## a-SiO2 with CH3 bonded to surface Si at 4.1 groups/nm², C atom (in C6H10; bonded to 2 C, and to C of the surface) of reacted 3-hexyne (turned into C7H13 (with CH3 from the slab, on Si)), coverage 0.69 per nm²
r2SCAN+rVV10 results
remark: one small patch, and a learned potential made the glass; other products may be lower
shortest C-C bond distance: 1.35 Å
largest bond length d(C–C): 1.51 Å
distance from C to the surface C atom it is bonded to: 1.50 Å
height above the topmost non-hydrogen atom of the adsorbate-free surface: -0.1 Å